An O atom (bonded to 2 In and 1 Ga at 1.81 to 2.10 Å) in InGaZnO<sub>4</sub> in the amorphous phase (quenched structure 8, no defects) was studied in HSE06 on r2SCAN geometries (remark: such values missed their lab check; a learned potential made the glass), where its nuclear quadrupole coupling constant C_Q of ¹⁷O equals 5.89 MHz.